## Nb3 Ti1 (P4/mmm, tetragonal)
MACE-MPA-0 (machine-learned potential) results
incompressibility: 134 GPa

## HfNi8 (I4/mmm)
PET-OMat-S (machine-learned potential) results
VRH shear modulus G: 77.81 GPa
modulus of elasticity (Hill average): 205.3 GPa
elastic tensor component C11: 318.1 GPa
elastic tensor component C12: 92.54 GPa
elastic tensor component C13: 157.1 GPa
elastic tensor component C33: 253.6 GPa

## Co1 Rh2 Sn1(100) surface (I4/mmm, tetragonal), slab thickness = 4.0 Å
LDA results
D(E) averaged from about 0.2 eV below to about 0.2 eV above EF: 1.385 states/eV per atom
spin polarization around the Fermi energy: -37.12 %
highest spin magnetic moment among all atomic sites: 1.710 Bohr magnetons

## Ba2 O4 Si1(010) surface (P21/m, monoclinic), slab thickness = 11.4 Å
r²SCAN+D4 results
E_vac − E_CBM: 1.2 eV

## Mn2 O8 Sn3(110) surface (C2/m, monoclinic), slab thickness = 10.5 Å
PBEsol results
theoretical electronic band gap: 0.0 eV

## Cu1 O1 (P42/mmc, tetragonal)
LDA results
D(E) averaged from about 0.4 eV below to about 0.4 eV above EF: 0.575 states/eV per atom

## ScFeSi (P4/nmm), neutral Sc vacancy, 24-atom cell, from the pure elements
r2SCAN results
formation energy E_f: 3.5 eV

## Zn2WO4 (C2/c), (001) surface, 10.8 Å film
HISS results
remark: doubtful: the cells may differ in a second way, such as a distortion that only some of them made, so their differences needn't come from the stated change
theoretical min. direct gap: 2.678 eV

## Al4 Co1 Cu3 (P4/mmm, tetragonal)
r2SCAN results
length of lattice vector a: 2.920 Å
c lattice constant: 11.74 Å

## ordered In0.5Ga0.5P0.25As0.75 (Amm2, orthorhombic)
r2SCAN results
length of lattice vector a: 4.107 Å
unit-cell parameter b: 8.247 Å
c lattice constant: 11.73 Å

## Co1 O4 V1 (C2/m, monoclinic)
r²SCAN+rVV10 results
formation enthalpy: -2.0 eV per atom

## As2 Cs4 Zn1(11-20) surface (R-3m, rhombohedral), slab thickness = 9.2 Å
optB88-vdW results
valence band maximum below the vacuum level: 2.0 eV